Computed values

HSE06 gives an O vacancy with extra N near the Si(001)/SiO2 interface, model 2 (0.8 Å into the Si from interface 1) (remark: one site in one model) a spin-only total magnetic moment of the supercell, charge state -1 of 0.00 μB, a distance from the N atom to its nearest bonded neighbor, Si, in the -1 charge state of 1.628 Å and an IAO atomic charge of N for the defect in charge state -1 of -1.15 e.

HSE06 gives an O vacancy with extra NH, near the a-HfO2/a-InGaZn4O7 interface (0.2 Å into the amorphous HfO2 from interface 1) (remark: one site in one model; the passivant doesn't stay bonded at the defect; the defect moves or rebonds away from this site) a spin-only total magnetic moment of the supercell, charge state +5 of 1 μB and a largest atomic Hirshfeld spin population, on N, charge state +5 of 0.52 μB.

HSE06 gives Si-site Al complexed with H in the vicinity of the interface between SiO2 and basal-plane 4H-SiC (0.6 Å into the 4H-SiC from interface 1, the Si face, (0001), of 4H-SiC against SiO2) (remark: one site in one model; its depth differs with its charge) a spin-only total magnetic moment of the supercell, charge state 0 of 0.00 μB.

HSE06 predicts that a gallium vacancy near the interface of SiO2 with the two polar faces of Al0.25Ga0.75N (3.9 Å into the Al0.25Ga0.75N from interface 2, the N face, (000-1), of Al0.25Ga0.75N against SiO2, at a site bonded to 4 N) (remark: one site in one model; a broken-symmetry spin state) has a spin-only total magnetic moment of the supercell, charge state +1 of 0.00 μB, a d_min(N–N) across the vacancy, q = +1 of 3.47 Å and a largest atomic Hirshfeld spin population, on N, charge state +1 of -0.77 μB.

HSE06 predicts that the V_GaH_2 complex near the Al2O3/GaN(0001) interface (0.8 Å into the GaN from interface 1, the Ga face, (0001), of GaN against Al2O3) (remark: one site in one model) has a spin-only total magnetic moment of the supercell, charge state +4 of 1 μB and a largest atomic Hirshfeld spin population, on N, charge state +4 of 0.50 μB.

HSE06 gives a regular O atom (as a self-trapping site) near the interface of amorphous HfO2 on amorphous SiO2 (4.6 Å into the amorphous HfO2 from interface 2, at a site bonded to 2 Hf) (remark: one site in one model) a spin-only total magnetic moment of the supercell, charge state +1 of 1 μB and a largest atomic Hirshfeld spin population, on O, charge state +1 of 0.78 μB.